Simulation summary

## amorphous In-Ga-Zn oxide (In:Ga:Zn = 1:4:1), Ga atom (bonded to 4 O; 3.48 Å from the defect) (the higher in coupling of 2 such) at an O vacancy (charge +2; the missing O was bonded to 3 Ga; nearest metals Ga at 2.4 Å, Ga at 2.7 Å, Ga at 2.9 Å, Ga at 3.3 Å and Ga at 3.5 Å)
HSE06 on r2SCAN geometries results
remark: such values missed their lab check; a learned potential made the glass
quadrupole coupling C_Q of ⁷¹Ga: 22.8 MHz

## a-In–Ga–Zn–O with cation ratio In:Ga:Zn = 2:3:1, Ga atom (bonded to 4 O; 2.75 Å from the defect) at an O vacancy with one H 5.5 Å away (charge +1; as H on metal; the missing O was bonded to 1 In and 2 Ga; the metals nearest to the vacant site are Ga at 1.8 Å, Ga at 2.1 Å, In at 2.3 Å, Ga at 2.8 Å and Ga at 3.3 Å)
HSE06 on r2SCAN geometries results
remark: such values missed their lab check; a learned potential made the glass; the sign means little, as η is near 1
quadrupole coupling C_Q of ⁷¹Ga: -17.5 MHz

## a-In–Ga–Zn–O with cation ratio In:Ga:Zn = 2:1:2, Ga atom (bonded to 4 O; 3.29 Å from the defect) at an O vacancy (charge +2; the missing O was bonded to 1 In, 1 Ga and 1 Zn; nearest metals Ga at 1.9 Å, Zn at 2.0 Å, In at 2.6 Å, Ga at 3.3 Å and Ga at 3.3 Å)
r²SCAN results
remark: such values missed their lab check; a learned potential made the glass; includes a lasting rearrangement of the glass
quadrupole coupling C_Q of ⁷¹Ga: 17.1 MHz
field-gradient asymmetry η: 0.47

## amorphous gallium zinc oxide with an atomic Ga:Zn ratio of 2:1, Ga atom (bonded to 4 O; 3.50 Å from the defect) at interstitial H (charge -1; as H on metal; nearest metals Ga at 1.6 Å, Ga at 3.3 Å, Ga at 3.4 Å, Ga at 3.5 Å and Ga at 3.5 Å)
r²SCAN results
remark: such values missed their lab check; a learned potential made the glass; usually not the lowest form at this charge
quadrupole coupling C_Q of ⁷¹Ga: 13.1 MHz
field-gradient asymmetry η: 0.59

## amorphous indium gallium oxide with an atomic In:Ga ratio of 1:2, Ga atom (bonded to 4 O; 2.98 Å from the defect) at interstitial H (charge -1; as H on metal; nearest metals In at 1.8 Å, In at 2.0 Å, Ga at 2.7 Å, Ga at 2.9 Å and Ga at 3.0 Å)
LAK on r2SCAN geometries results
remark: such values missed their lab check; a learned potential made the glass; usually not the lowest form at this charge
quadrupole coupling C_Q of ⁷¹Ga: 9.8 MHz

## amorphous gallium zinc oxide with an atomic Ga:Zn ratio of 1:1, Ga atom (bonded to 4 O; to 5 O without the defect; 1.95 Å from the defect) at an O vacancy (charge +2; the missing O was bonded to 2 Ga and 1 Zn; nearest metals Ga at 1.9 Å, Zn at 2.0 Å, Ga at 2.7 Å, Ga at 3.3 Å and Zn at 3.4 Å)
LAK on r2SCAN geometries results
remark: such values missed their lab check; a learned potential made the glass
quadrupole coupling C_Q of ⁷¹Ga: -21.9 MHz

## amorphous indium gallium oxide with an atomic In:Ga ratio of 1:5, Ga atom (bonded to 5 O; 3.68 Å from the defect) at an O vacancy holding one H (charge -1; as H on metal; the missing O was bonded to 3 Ga; nearest metals Ga at 1.8 Å, Ga at 1.8 Å, Ga at 2.0 Å, Ga at 3.3 Å and Ga at 3.6 Å)
HSE06 on r2SCAN geometries results
remark: such values missed their lab check; a learned potential made the glass; metals trap two of the electrons, and in HSE06 such forms are almost never as stable as charge +1
quadrupole coupling C_Q of ⁷¹Ga: -14.0 MHz

## amorphous Ga-Zn oxide (Ga:Zn = 5:1), Ga atom (bonded to 4 O; 2.98 Å from the defect) at interstitial H (charge -1; as H on metal; nearest metals Zn at 1.6 Å, Ga at 1.7 Å, Ga at 3.0 Å, Ga at 3.1 Å and Ga at 3.6 Å)
HSE06 on r2SCAN geometries results
remark: such values missed their lab check; a learned potential made the glass; usually not the lowest form at this charge; the sign means little, as η is near 1
quadrupole coupling C_Q of ⁷¹Ga: -19.8 MHz

## amorphous gallium zinc oxide with an atomic Ga:Zn ratio of 1:2, Ga atom (bonded to 4 O; 3.41 Å from the defect) at an O vacancy holding two H (charge 0; as two H on metals; the missing O was bonded to 1 Ga and 3 Zn; nearest metals Ga at 1.8 Å, Zn at 2.1 Å, Zn at 2.2 Å, Zn at 3.1 Å and Zn at 3.2 Å)
r²SCAN results
remark: such values missed their lab check; a learned potential made the glass; includes a lasting rearrangement of the glass
quadrupole coupling C_Q of ⁷¹Ga: 16.2 MHz
field-gradient asymmetry η: 0.03

## a-Ga₂O₃, Ga atom (bonded to 5 O; 2.42 Å from the defect) at an O vacancy (charge +2; the missing O was bonded to 3 Ga; nearest metals Ga at 1.8 Å, Ga at 2.1 Å, Ga at 2.4 Å, Ga at 2.8 Å and Ga at 3.3 Å)
LAK on r2SCAN geometries results
remark: such values missed their lab check; a learned potential made the glass; the structure isn't a minimum in HSE06; includes a lasting rearrangement of the glass
quadrupole coupling C_Q of ⁷¹Ga: 19.7 MHz

## amorphous InGaZnO4 (cooled at 3 K/ps), Ga atom (bonded to 5 O; 3.80 Å from the defect) at interstitial H (charge -1; as H on metal; nearest metals In at 1.8 Å, Zn at 2.5 Å, Ga at 2.9 Å, In at 3.1 Å and Ga at 3.1 Å)
HSE06 on r2SCAN geometries results
remark: such values missed their lab check; a learned potential made the glass; usually not the lowest form at this charge; includes a lasting rearrangement of the glass
quadrupole coupling C_Q of ⁷¹Ga: 10.9 MHz

## amorphous indium gallium oxide with an atomic In:Ga ratio of 3:1, Ga atom (bonded to 5 O; 3.39 Å from the defect) at interstitial H (charge -1; as H on metal; nearest metals In at 1.9 Å, In at 2.0 Å, Ga at 2.7 Å, In at 3.2 Å and In at 3.2 Å)
r²SCAN results
remark: such values missed their lab check; a learned potential made the glass; usually not the lowest form at this charge; includes a lasting rearrangement of the glass
quadrupole coupling C_Q of ⁷¹Ga: -17.1 MHz
field-gradient asymmetry η: 0.51